1. Zr3Ni3Sb4 [No. 220]: DFT (PBE) E_form -0.66 eV/atom
2. Re3Ir5 [No. 25]: DFT (LDA) density of electronic states g(E) within roughly 0.2 eV on either side of the Fermi level 0.698 states/eV per atom